{"formula": "amorphous mixed oxide of indium, gallium and zinc in the atomic proportions 1:2:1", "case": "O atom (bonded to 1 In and 2 Ga; 3.48 Å from the defect) at an O vacancy holding two H (charge 0; as two H on metals; the missing O was bonded to 2 Ga and 1 Zn; nearest metals Zn at 1.7 Å, Ga at 1.9 Å, Ga at 2.1 Å, Ga at 3.1 Å and Zn at 3.3 Å)", "xc": "DFT (r2SCAN)", "remark": "not checked against measurements; a learned potential made the glass; with the core hole its sign may differ", "initial-state ΔBE(O 1s) vs. the O mean in the defect-free film [eV]": -0.15, "initial-state ΔBE(O 1s) vs. the same atom without the defect [eV]": -0.07}
{"formula": "amorphous mixed oxide of indium, gallium and zinc in the atomic proportions 2:1:3", "case": "O atom (bonded to 2 In and 2 Zn at 2.05 to 2.16 Å), defect-free, quenched sample 4", "xc": "LAK on r2SCAN geometries", "remark": "such values missed their lab check; a learned potential made the glass", "nuclear quadrupole coupling constant C_Q of ¹⁷O [MHz]": 1.23}
{"formula": "one germanium atom adsorbed on a 1T-phase PtSe₂ monolayer", "xc": "r2SCAN+rVV10", "closest Pt separation at the energetically most favourable adsorption site [Å]": 2.46, "height h at the preferred adsorption site, above the top atom of the clean surface [Å]": 1.10, "net atomic charge from Bader analysis at the most stable site [e]": 0.67, "absolute Hirshfeld spin moment of the adatom at its most stable site [Bohr magnetons]": 0.00}
{"formula": "clean Cu(111) surface", "case": "C atom (in CH3Al; bonded to 3 H and Al) of the adsorbed product of the step AlMe2* → AlMe* + Me* (earlier: AlMe3 monomer dissociates at its bond to Me), coverage 1.14 per nm²", "xc": "RPBE ΔSCF on r2SCAN+rVV10 geometries", "remark": "not checked against measurements; the product may have lower forms; the hole is probably overscreened in this small cell", "ΔBE(C 1s) vs. C bonded to 3 H and Al in AlMe3(g) (adsorbate-free surface work function added) [eV]": -0.90}
{"formula": "NbSi₂", "sg": "P6₂22, hexagonal", "case": "La_Nb", "xc": "DFT (r2SCAN)", "remark": "not checked against measurements", "solution energy of La relative to bulk La and bulk Nb [eV]": 4.53}
{"formula": "monoclinic ZrO₂", "case": "Y_Zr, charge 0, spin 1/2, about C1 symmetry, nucleus: O with 3 Zr at 2.05 to 2.16 Å, 2.7 Å from the atom with the most spin", "xc": "r2SCAN on HSE06 geometries", "remark": "a lower, rearranged state exists; in a test radical the isotropic part was over 25% off the all-electron value", "¹⁷O hyperfine coupling (Axx + Ayy + Azz)/3 [MHz]": -5.40, "electron–nuclear dipolar coupling constant T for ¹⁷O (A∥ = A_iso + 2T) [MHz]": -7.28}
{"formula": "Zn ad-cluster of 5 atoms on Al(111)", "case": "lowest flat-lying form", "xc": "r2SCAN+rVV10", "minimum Zn–Zn distance within the cluster [Å]": 2.55, "d_min to surface Al [Å]": 2.59, "total Hirshfeld spin moment of the cluster [Bohr magnetons]": 0.0, "cluster–substrate binding energy excluding the relaxation of the detached cluster (positive = bound) [eV]": 5.90}
{"formula": "h-BN", "sg": "P63/mmc", "case": "N on B's site next to a vacancy of B, at the measured lattice, charge 0, spin 1/2, about Cs symmetry, nucleus: N with 2 B at 1.38 to 1.40 Å, 2.47 Å from the atom with the most spin", "xc": "hybrid DFT (HSE06)", "smallest-magnitude principal value of the ¹⁴N hyperfine tensor [MHz]": 81.0, "¹⁴N A-tensor eigenvalue of intermediate magnitude [MHz]": 84.3, "¹⁴N HFC tensor principal value of greatest magnitude [MHz]": 140, "part of the ¹⁴N hyperfine constant a_iso due to core-electron spin polarization [MHz]": -18.6}
{"formula": "SiH₃SiH₂ on Si-terminated Mo₃Si(110) with 17.7 F atoms per nm² preadsorbed", "case": "1.35 nm² cell", "xc": "r2SCAN+rVV10//rev-vdW-DF2", "remark": "the same calculation in rev-vdW-DF2 missed its lab check on clean surfaces; the surface itself rearranges; the layer rearranges into a higher form than its reference, and a lower one may exist; an adsorbed state may be short-lived; an adsorbate has partly split", "adsorption energy relative to that on the clean surface (positive = destabilized) [eV]": 3.70}
{"formula": "Si₀.₅Ge₀.₅(100) with Si–OH and Ge–H on every dimer, alternating between the two sides of the row", "case": "etch step (*GeH)(*Si)2Si(OH) + HF(g) → (*GeH)(*Si)2SiF + H2O(g) (HF replacing OH), at the Si that starts bonded to O at 1.66, Si at 2.35, Si at 2.36 and Ge at 2.47 Å, whose 1.66 Å bond breaks, 1.22 nm² cell", "xc": "rev-vdW-DF2//r2SCAN+rVV10", "remark": "r2SCAN+rVV10 missed its lab check on barriers; one random arrangement of the alloy", "forward barrier from the adsorbed state [eV]": 1.03, "ETS (relative to separated reactants) [eV]": 0.37, "reverse activation barrier with respect to the adsorbed final state [eV]": 1.17}
{"formula": "amorphous In-Ga oxide (In:Ga = 1:1)", "case": "O atom (bonded to 1 In and 2 Ga; 2.63 Å from the defect) at an O vacancy holding one H (charge +1; as H on metal; the missing O was bonded to 3 In and 1 Ga; nearest metals Ga at 1.9 Å, In at 2.3 Å, In at 2.6 Å, In at 2.7 Å and Ga at 3.6 Å)", "xc": "LAK on r2SCAN geometries", "remark": "such values missed their lab check; a learned potential made the glass", "nuclear quadrupole coupling constant C_Q of ¹⁷O [MHz]": 4.32}
{"formula": "gaseous MoO2(NH2)(iPr-amd)", "case": "name: amido(N,N'-diisopropylacetamidinato)dioxomolybdenum", "xc": "ωB97M-V without VV10//ωB97X-D3(BJ)", "permanent electric dipole moment [D]": 5.64}
{"formula": "amorphous In-Ga-Zn oxide (In:Ga:Zn = 1:4:1)", "case": "O atom (bonded to 3 Ga; 3.21 Å from the defect) at an O vacancy holding two H (charge 0; as two H on metals; the missing O was bonded to 1 In, 1 Ga and 2 Zn; nearest metals Zn at 1.9 Å, Zn at 2.0 Å, In at 2.2 Å, Ga at 2.3 Å and Ga at 3.6 Å)", "xc": "HSE06 on r2SCAN geometries", "remark": "such values missed their lab check; a learned potential made the glass; includes a lasting rearrangement of the glass", "nuclear quadrupole coupling constant C_Q of ¹⁷O [MHz]": 4.18}
{"formula": "aqueous cleavage of the Hf-O bond of Hf(OH)3-OAl(OH)2(H2O) (a cluster model of doped or mixed HfO2) by water", "case": "3 further explicit waters, in pure water, hydrolysis", "xc": "LC-ωPBE-D3(BJ)/SMD//B3LYP-D4", "remark": "this method missed its lab check; the change with temperature is unreliable; the metal has fewer neighbors than in many solids, so may react far more easily than its film; the metal may hold too few waters; ωB97M-V's barriers on metals are below measured ones; forms with a further bridge, which can be much lower, were left out", "lg(k/s⁻¹) per bond from Eyring theory in pure H2O at 80 °C": 3.9, "lg(k/s⁻¹) per bond from Eyring theory in pure H2O at 160 °C": 5.2}
{"formula": "interstitial O near the interface of amorphous HfO2 on amorphous InGaZn4O7", "case": "4.0 Å into the amorphous InGaZn4O7 from interface 2, bonded to 1 O at charge +2, bonded to 4 Zn at charge -2", "xc": "hybrid DFT (HSE06)", "remark": "one site in one model; this method missed its lab check", "isotropic part of the 17O hyperfine tensor at the atom with the largest spin, charge state +1 [MHz]": -57.6}
{"formula": "antiparallel bilayer of CdI2-type ZnBr2 on ZrSe2 sliding from AbC AcB to AbC BaC stacking", "case": "sites lettered from the bottom, anions in capitals, strained to a common lattice", "xc": "optB86b-vdW", "remark": "not checked against measurements; sensitive to the choice of valence shells", "interlayer binding energy per area in AbC AcB stacking [meV Å⁻²]": 19.18, "sliding barrier out of AbC AcB stacking [meV per unit cell]": 18.53, "areal energy barrier to sliding, leaving the AbC AcB stacking configuration [meV Å⁻²]": 1.520, "sliding barrier out of AbC BaC stacking [meV per unit cell]": 7.65, "max. interlayer shear stress τ_max leaving AbC AcB stacking order [MPa]": 318}
{"formula": "the reaction Mo(NH3)P(PF3)* → Mo(NH3)P* + PF3* on Mo/N-terminated β-Mo2N(001)", "xc": "harmonic transition-state theory on r2SCAN+rVV10//rev-vdW-DF2", "remark": "the same calculation in rev-vdW-DF2 missed its lab check on barriers; only an estimate, as no saddle converged; further bonds break past the saddle", "log10 k_fwd (s⁻¹) at 200 °C": 10.7, "log10 k_fwd (s⁻¹) at 300 °C": 11.0, "log10 k_fwd (s⁻¹) at 400 °C": 11.3, "log10 of the backward rate constant in site⁻¹ s⁻¹ at 300 °C and unit coverages": 12.8}
{"formula": "RuTi", "sg": "Pm-3m", "case": "F trapped at a vacancy of Ru, F next to 1 Ru and 4 Ti", "xc": "DFT (r2SCAN)", "shortest F-Ru interatomic distance [Å]": 2.13, "shortest F-Ti interatomic distance [Å]": 2.19, "off-centre distance of fluorine from the closest ideal ruthenium site (vacated) [Å]": 1.13}
{"formula": "reactant-complex minimum on the gas-phase potential energy surface for the oxidative addition Ru(CH₂CHCH₂)₂ + CH₄ → RuH(CH₂CHCH₂)₂(CH₃)", "case": "singlet", "xc": "PW6B95-D3(BJ)//ωB97X-D3(BJ)", "remark": "not checked against measurements", "ΔH(298 K) relative to separated reactants [kJ/mol]": -26.7}
{"formula": "rhombohedral YOF", "case": "Au_Y", "xc": "hybrid DFT (HSE06)", "remark": "spin-orbit coupling matters here, and is left out; less sure for a partly filled d or f shell; a charge may not be stable; the host's gap may be too narrow", "transition level ε(-1/0) measured from the VBM [eV]": 2.89, "transition level ε(-1/0) measured down from the CBM [eV]": 3.75, "transition level ε(-2/-1) measured from the VBM [eV]": 3.11, "transition level ε(-2/-1) measured down from the CBM [eV]": 3.53}
{"formula": "polar o-Hf₀.₂₅Zr₀.₇₅O₂ with 6.25% of the cations replaced by Ga and 1.56% of the O sites left vacant as compensation", "case": "stress-free, one quasi-random Zr23Hf7Ga2O63 cell", "xc": "HSE06 on r2SCAN+rVV10 geometries", "remark": "not checked against measurements", "calculated energy gap (counting any defect levels) [eV]": 5.1}
{"formula": "bixbyite In2O3", "sg": "Ia-3", "case": "interstitial N, net spin 1 μB at charge +4 and 0 μB at charge +3, in a metastable form at charge +3", "xc": "DD-r2SCAN", "remark": "the same atoms are lower as another defect; the host itself traps this carrier about as well", "transition level ε(+3/+4) measured from the VBM [eV]": 0.84, "transition level ε(+3/+4) measured down from the CBM [eV]": 2.67}
{"formula": "elementary step *O₃ → *O₂ + *O on Ru(0001) in the presence of 1.9 adsorbed MeCp per nm²", "case": "1.59 nm² cell", "xc": "r2SCAN+rVV10//rev-vdW-DF2", "remark": "the same calculation in rev-vdW-DF2 missed its lab check on clean surfaces' barriers; an adsorbed state may be short-lived; no saddle, as the path falls straight to the products; a reactant or product has no intact minimum", "height of the proposed path's energy maximum above the individually adsorbed products [eV]": 2.89}
{"formula": "ferroelectric Pca2_1 Hf₀.₅Zr₀.₅O₂(001) film sandwiched between Ti-terminated TiN(111) electrodes under short-circuit conditions", "case": "8 cation planes thick, ordered alloy, rock-salt TiN strained to fit the film, abrupt single-domain model, polarization counted from cubic fluorite, polarized from bottom to top, with one added H atom between cation planes 5 and 6 from the bottom, one per 79 Å², neutral cell", "xc": "PBEsol on r2SCAN+rVV10 geometries", "remark": "not checked against measurements; the film became distorted at an interface", "formation energy of the added H, relative to H₂ at 0 K, uncorrected [eV]": -0.02}
{"formula": "NiSi₂", "sg": "Fm-3m, cubic", "case": "randomly placed F atoms on Si sites, 2.9 per 100 lattice sites, or 4% of the Si sites", "xc": "r2SCAN on PBEsol geometries", "remark": "many defects may have changed form on relaxing; not fully relaxed", "estimated relative weight of Ni states in the Fermi-level PDOS [%]": 67, "estimated relative weight of Si states in the Fermi-level PDOS [%]": 32, "estimated relative weight of F states in the Fermi-level PDOS [%]": 1}
{"formula": "the reaction Al(EtCp)I* → Al(EtCp)* + I* on Al-terminated NiAl(100)", "xc": "harmonic transition-state theory on RPBE//rev-vdW-DF2", "remark": "an adsorbate's ring lies on the surface, and has nearly left its metal; close to its periodic image, so may depend on the cell's size", "log10 k_fwd (s⁻¹) at 200 °C": 10.9, "log10 k_fwd (s⁻¹) at 300 °C": 11.3, "log10 k_fwd (s⁻¹) at 400 °C": 11.5, "log10 of the backward rate constant in site⁻¹ s⁻¹ at 300 °C and unit coverages": 7.9}
{"formula": "Ti", "sg": "P6₃/mmc, hexagonal", "case": "Au on Ti's site at the I2 stacking fault on (0001)", "xc": "PBEsol on r2SCAN geometries", "remark": "not checked against measurements", "segregation energy at the site closest to the fault plane (negative = bound) [eV]": -0.246}
{"formula": "amorphous mixed oxide of indium, gallium and zinc in the atomic proportions 4:1:1", "case": "Zn atom (bonded to 4 O; 3.93 Å from the defect) at interstitial H (charge +1; as a hydroxyl; nearest metals In at 2.5 Å, In at 2.5 Å, In at 2.8 Å, In at 3.0 Å and In at 3.3 Å)", "xc": "DFT (r2SCAN)", "remark": "not checked against measurements; a learned potential made the glass; without the cell's charged background, about 0.2 eV higher per unit of positive charge; with the core hole its sign may differ", "initial-state ΔBE(Zn 1s) vs. the Zn mean in the defect-free film [eV]": -0.20, "initial-state ΔBE(Zn 1s) vs. the same atom without the defect [eV]": 0.01}
{"formula": "wurtzite ZnO", "sg": "P63mc", "case": "Ag on Zn's site next to Na on Zn's site, charge -1, spin 1/2, about Cs symmetry, nucleus: Ag with 4 O at 2.02 to 2.26 Å, part of the defect and with the most spin", "xc": "DD-PBE0 on HSE06 geometries", "remark": "transition-metal guests' couplings missed their lab check; sensitive to the k-mesh; rough, as it's sensitive to the k-mesh; the orbital term is left out, and may be large", "¹⁰⁷Ag isotropic hyperfine parameter A_iso [MHz]": 19.3, "anisotropic ¹⁰⁷Ag hyperfine constant b (A∥ = a + 2b) [MHz]": -28.6}
{"formula": "F on O's site in amorphous InGaZnO4 of low density (4.75 g/cm³)", "case": "at an O site originally bonded to Ga at 1.80 Å, Zn at 1.91 Å, Zn at 2.10 Å", "xc": "DFT (r2SCAN)", "remark": "a learned potential made the glass; not checked against measurements; one site in one model", "Fermi level, counted upwards from the conduction band minimum, at which the ion takes two electrons and parts into a neutral O vacancy and a distant ion (charge +1) [eV]": 0.36}
{"formula": "sphalerite-structure AlN:(B,La) with 12.5 at.% B and 12.5 at.% La relative to all cations", "case": "stress-free, one quasi-random Al36B6La6N48 cell", "xc": "HSE06 on r2SCAN+rVV10 geometries", "remark": "not checked against measurements", "ΔE_VBM with respect to the wurtzite phase (aligned at anion sites) [eV]": 0.09, "lowest unoccupied level relative to that of the wurtzite phase, aligned at the anions [eV]": -0.09}
{"formula": "an adlayer of atomic Ni on Ni/Si-terminated NiSi(010) (axes b < a < c)", "case": "1.16 nm² cell", "xc": "rev-vdW-DF2", "remark": "not checked against measurements; the surface itself rearranges; at best metastable in rev-vdW-DF2; may be far too high, as forms that rebuild the surface were set aside", "adlayer formation energy per adsorbate at 23.4/nm², with bulk Ni as the reference state [eV]": 0.04}